{"formula": "Mn₃GaN", "sg": "Pm3̄m", "xc": "MACE-MPA-0 (machine-learned potential)", "enthalpy of formation [eV per atom]": -0.4}
{"formula": "GeC", "sg": "R3̄m", "case": "(101̄0) biaxial strain, ε = -1.5%", "xc": "PBEsol", "calculated smallest direct gap [eV]": 1.620}
{"formula": "FrAu₂CuTe₂", "sg": "C2/m", "xc": "r2SCAN", "remark": "doubtful: two programs disagree under PBEsol", "average ε∞": 7.142, "isotropically averaged refractive index n(λ → ∞)": 2.672}
{"formula": "Cu₂OSe", "sg": "Cc", "xc": "BEEF-vdW", "remark": "doubtful: it includes the strain energy of another functional's geometry", "enthalpy of formation [eV per atom]": -0.2}